Simulation summary

- Sc4RhAu2Ag (space group R-3m), (11-20) surface, 7.1 Å film: HSE06 E_vac − EF 3.6 eV
- trigonal SbSe2 (space group P-3m1), atomically thin sheet, 3-layer slab: LDA E_vac − EF 5.5 eV
- tetragonal MoCu4 (space group I4/mmm), (110) face, 3.6 Å thin film: r2SCAN E_vac − EF 4.5 eV
- rhombohedral SrMg2Au4Al (space group R-3m), (10-10) face, 5.2 Å thin film: HSE06 E_vac − EF 3.6 eV
- tetragonal Y4HfN5 (space group I4/m), (110) face, 10.7 Å thin film: r²SCAN+SOC E_vac − EF 1.8 eV
- hexagonal MgFe2 (space group P63/mmc), (10-10) face, 4.1 Å thin film: PBEsol E_vac − EF 3.8 eV
- TiTaMoIr, (110) film, about 9 Å thick, with Co for the outermost Ir: PBEsol E_vac − EF 4.6 eV
- Mg4Pd3Au (space group R-3m), (11-20) surface, 6.7 Å film: HSE06 E_vac − EF 4.1 eV
- orthorhombic Ag3GaAl2 (space group Pmmn), (010) face, 17.5 Å thin film: PBEsol E_vac − EF 4.1 eV
- hexagonal MgV4GaC2 (space group P-6m2), (11-20) face, 4.4 Å thin film: r²SCAN+D3(BJ)-ATM E_vac − EF 3.9 eV
- Hf3Cu4Si2 (space group P-62m), (10-10) surface, 16.2 Å film: r2SCAN E_vac − EF 3.5 eV
- LaScP2, (11-20) film, about 12 Å thick (on the ordered crystal's own axes): r2SCAN E_vac − EF 3.6 eV
- tetragonal Sr2SnSb2 (space group P4/mbm), (100) face, 16.4 Å thin film: LDA (remark: doubtful) E_vac − EF 3.3 eV
- monoclinic FeCoPt2 (space group Cm), (010) face, 4.0 Å thin film: HSE06 (remark: doubtful) E_vac − EF 4.2 eV
- orthorhombic VW2GeSi5 (space group Fmm2), (010) face, 20.4 Å thin film: r2SCAN E_vac − EF 4.3 eV
- LaSc2Al3 (space group P4/mmm), (110) surface, 12.2 Å film: r2SCAN E_vac − EF 3.4 eV
- tetragonal UCuC2 (space group P4/nmm), (100) face, 3.5 Å thin film: r2SCAN (remark: doubtful) E_vac − EF 3.0 eV
- hexagonal CeAgPb (space group P63mc), (10-10) face, 8.4 Å thin film: r2SCAN E_vac − EF 4.4 eV
- trigonal TaV3Ga2C2 (space group P3m1), (11-20) face, 5.9 Å thin film: PBEsol E_vac − EF 3.9 eV
- rhombohedral Mg4RhAu2Ag (space group R-3m), (11-20) face, 6.8 Å thin film: PBEsol E_vac − EF 4.2 eV
- BaSr4Ca8 (space group C2/m), (110) surface, 15.5 Å film: r²SCAN+SOC E_vac − EF 2.7 eV
- rhombohedral SrIrNiZn (space group R3m), (11-20) face, 8.4 Å thin film: HSEsol E_vac − EF 3.7 eV
- tetragonal Ca3Mg4Sc (space group P4/mmm), (110) face, 10.7 Å thin film: r2SCAN E_vac − EF 3.3 eV
- orthorhombic CaPtAl4 (space group Cmcm), (110) face, 4.0 Å thin film: vdW-DF-cx E_vac − EF 3.8 eV